{"formula": "monoclinic Zn3S2Se", "sg": "P2_1", "case": "neutral missing S atom (V_S) (site 2 of 2), 24-atom cell, from the pure elements", "xc": "PET-OMAD-S (machine-learned potential)", "E_form [eV]": 3.6}
{"formula": "Mg17La2", "sg": "P63/mmc", "case": "neutral La vacancy (18-fold site), 38-atom cell, La-rich", "xc": "PET-MAD-S 1.6 (machine-learned potential)", "E_form [eV]": 2.7}
{"formula": "cubic intermetallic Pt7Au", "sg": "Fm-3m", "case": "neutral missing Au atom (V_Au), 32-atom cell, Au-rich", "xc": "DFT (r2SCAN)", "E_form [eV]": 0.2}
{"formula": "rhombohedral copper iron titanium oxide CuFeTi2O6", "sg": "R3", "case": "neutral missing Ti atom (V_Ti) (site 1 of 2), 40-atom cell, from the pure elements", "xc": "DFT-PBEsol", "remark": "doubtful", "E_form [eV]": 8.1}
{"formula": "tetragonal Pb2ZrTiO6 (PZT 50/50)", "sg": "P4mm", "case": "neutral missing O atom (V_O) (next to 1 Ti), 30-atom cell, from the pure elements", "xc": "DFT-PBE", "E_form [eV]": 4.7}
{"formula": "Mg3Al2O6", "sg": "R3m", "case": "neutral Al vacancy (6-fold site), 44-atom cell, from the pure elements", "xc": "DFT-PBEsol", "E_form [eV]": 10.8}
{"formula": "monoclinic zirconium tantalum carbide ZrTa4C5", "sg": "C2/m", "case": "neutral missing C atom (V_C) (next to 6 Ta), 30-atom cell, from the pure elements", "xc": "DFT-PBE", "E_form [eV]": 0.5}
{"formula": "trigonal WMoS3Se", "sg": "P3m1", "case": "neutral missing Se atom (V_Se), 24-atom cell, from the pure elements", "xc": "DFT-PBE", "remark": "doubtful: it includes the strain energy of another functional's geometry", "E_form [eV]": 2.1}
{"formula": "trigonal indium gallium nitride InGaN2", "sg": "P3m1", "case": "neutral missing N atom (V_N) (next to 1 Ga and 3 In), 36-atom cell, from the pure elements", "xc": "PET-OMat-S (machine-learned potential)", "E_form [eV]": 1.0}
{"formula": "hexagonal silver copper gallium oxide AgCuGa2O4", "sg": "P-6m2", "case": "neutral Ga interstitial (Ga_i), 32-atom cell, from the pure elements", "xc": "DFT (r2SCAN)", "remark": "doubtful: it includes the strain energy of another functional's geometry", "E_form [eV]": 2.8}
{"formula": "HfMoC", "sg": "Pnma", "case": "neutral Hf vacancy, 24-atom cell, from the pure elements", "xc": "vdW-DF2", "remark": "doubtful: it includes the strain energy of another functional's geometry", "E_form [eV]": 2.9}
{"formula": "cubic Hf4C3N", "sg": "Pm-3m", "case": "neutral antisite C on the N sublattice (C_N), 32-atom cell, from the pure elements", "xc": "MACE-MPA-0 (machine-learned potential)", "E_form [eV]": 2.1}